Computed values

At the r2SCAN level, Ti5NbCo6 (Immm, #71) shows an E_form of -0.25 eV atom⁻¹.

According to r2SCAN+rVV10, SrCuMnSe3 (P2_1/m, #11) has a DOS within ~0.4 eV of E_F of 0.451 states/eV per atom, a spin polarization ratio near the Fermi energy of 75.41 % and a highest spin moment of any atom of 4.160 μB.

According to r2SCAN, neutral interstitial O in CsScHgF6 (P312, #149) (27-atom supercell, referenced to the pure elements) has a formation energy E_f of 2.26 eV.

According to LDA, Sc4TeSe3Cl4 (Fmm2) has an electron effective mass of 1.50 m0.

At the HSE06 level, a Cr substitutional on Mo in powellite (calcium molybdate) (1 of 4 replaced) (remark: doubtful: it includes the strain energy of another functional's geometry) shows a substitutional energy of 2.71 eV.

According to r2SCAN, Cs2K2Mg4Sb3As (I4mm, #107) has an E_form of -0.75 eV atom⁻¹.

According to HSE06, the (110) surface plane of magnesium germanium nitride (MgGeN2) (I-42d, #122) (5.0 Å thick layer) has a mean nearest-neighbour (NN) spacing of 1.841 Å, a slab thickness between the outermost nuclei of 3.578 Å and a min. internuclear distance of 1.732 Å.

At the rev-vdW-DF2 level, Ta3Nb2Ge (Cmmm, #65) (remark: doubtful: it includes the strain energy of another functional's geometry) shows an E_form of -0.11 eV atom⁻¹.

According to r2SCAN, the (10-10) surface plane of AuCoS2 (R-3m, #166) (3.8 Å thick layer) has a net magnetic moment μ of 0.35 μB per atom.

According to HSE06, a neutral In monovacancy (12-fold site) in Ag4CuIn (Cm, #8) (cell size N_atoms = 36) has a DOS within ~0.4 eV of E_F of 0.238 states/eV per atom.

According to r2SCAN+SOC, TiRh2Si (I4/mmm, #139) has a DOS within ~0.2 eV of E_F of 0.385 states/eV per atom and a mean Fermi velocity ⟨v_F⟩ of 2.916 10⁵ m/s.

At the r2SCAN level, an Al substitutional on Fe (next to 4 Fe, 2 Pd and 6 Pt) in Fe5Pt4Pd (P2/m, #10) (1 of 20 replaced) shows a DOS within ~0.4 eV of E_F of 0.555 states/eV per atom, a spin polarization ratio near the Fermi energy of -54.58 %, a total spin magnetic moment of the cell of 68.6 μB and a highest spin moment of any atom of 3.393 μB.

According to PBEsol, a neutral Sn monovacancy (next to 1 Ag, 2 Au and 3 Ni) in Ni2AuAgSn4 (C2/m, #12) (32-atom supercell, referenced to the pure elements) has a formation energy E_f of 2.34 eV.

At the HISS level, the (110) surface plane of AuSnSb2 (I-42d, #122) (9.0 Å thick layer) shows a theoretical bandgap of 0.19 eV.

At the r2SCAN level, Pd2Au8Ag (C2/m, #12) shows an E_form of -0.08 eV atom⁻¹.

At the PBEsol level, a neutral Sr monovacancy in SrRh4P3 (P4/mmm, #123) (32-atom supercell, referenced to the pure elements) shows a formation energy E_f of 3.18 eV.